DFT results

## α-cristobalite SiO2(101) with a single-silanol surface concentration of 4.9 × 10¹⁴ cm⁻², reaction O-SiH3* + MeNH2 → O-SiH2(NHMe)* + H2 (co-reactant's ligand exchange; following O-H* + SiH3(NiPr2) → O-SiH3* + HNiPr2; the grafted Si is bonded to one O of the surface), 1.63 nm² supercell
r2SCAN+rVV10 results
remark: this method missed its lab check on barriers; a higher saddle may lie on the way
intrinsic activation energy (adsorbed state to transition state): 1.25 eV
saddle-point energy relative to the reactant asymptote: 0.35 eV
transition-state energy relative to the adsorbed products: 1.25 eV